DFT results

At the transition-state theory on r2SCAN+rVV10 level, a single Cr atom adsorbed on Mo(110) (remark: this method missed its lab check on barriers; functionals disagree on its spin) shows a rate per path of hopping in the easiest direction (25 °C) of 1.7e+07 s⁻¹, a rate per path of hopping in the easiest direction (100 °C) of 1.9e+08 s⁻¹, a rate per path of hopping in the easiest direction (250 °C) of 2.9e+09 s⁻¹ and a rate per path of hopping in the easiest direction (400 °C) of 1.3e+10 s⁻¹.
At the transition-state theory on PBEsol with r2SCAN+rVV10's prefactor level, a single W adatom on the Cu(111) surface whose outermost layer is one-quarter Zn (remark: not checked against measurements; the added element's arrangement is assumed) shows a rate per path of hopping in the easiest direction (25 °C) of 1.4e+07 s⁻¹, a rate per path of hopping in the easiest direction (100 °C) of 1.4e+08 s⁻¹, a rate per path of hopping in the easiest direction (250 °C) of 1.9e+09 s⁻¹ and a rate per path of hopping in the easiest direction (400 °C) of 8.3e+09 s⁻¹.
According to transition-state theory on PBEsol, a single Mo adatom on the Ru(0001) surface whose outermost layer is one-quarter Ga (remark: not checked against measurements; the added element's arrangement is assumed) has a rate per path of hopping in the easiest direction (25 °C) of 2.9e-09 s⁻¹, a rate per path of hopping in the easiest direction (100 °C) of 4.9e-05 s⁻¹, a rate per path of hopping in the easiest direction (250 °C) of 3.3 s⁻¹ and a rate per path of hopping in the easiest direction (400 °C) of 1500 s⁻¹.
At the transition-state theory on RPBE with r2SCAN+rVV10's prefactor level, a single Ag adatom on two layers of pseudomorphic Ag on W(110) (remark: not checked against measurements; a lower route may have been missed; probably depends on the cell's size; the added element's arrangement is assumed) shows a rate per path of hopping in the easiest direction (25 °C) of 1.7e+10 s⁻¹ and a rate per path of hopping in the easiest direction (100 °C) of 4.4e+10 s⁻¹.
At the transition-state theory on r2SCAN+rVV10 with PBEsol's prefactor level, a single Mo adatom on Rh(111) with both in-plane lattice constants reduced by 1.5% (remark: not checked against measurements; the slab's magnetism may be an artefact) shows a rate per path of hopping in the easiest direction (25 °C) of 510000 s⁻¹, a rate per path of hopping in the easiest direction (100 °C) of 1.2e+07 s⁻¹, a rate per path of hopping in the easiest direction (250 °C) of 4.4e+08 s⁻¹ and a rate per path of hopping in the easiest direction (400 °C) of 3.3e+09 s⁻¹.